DFT results

formula & space group & case & theory & result \\
\hline
ordered Hf$_{0.5}$Ti$_{0.5}$O$_{2}$ & Pmc2$_{1}$ & - & DFT (PBEsol) & lattice constant a 3.850 Å; b 9.294 Å; unit-cell edge length c 6.133 Å \\
LaScAl$_{2}$O$_{6}$ & Imm2 & Sn dopant on an Al site (SnAl), 1/8 substitution & r2SCAN meta-GGA & lattice constant a 5.367 Å; b 7.465 Å; unit-cell edge length c 5.289 Å; mean dopant-site bond length (CN = 6) 2.025 Å; change in cell volume per atom 3.215 % \\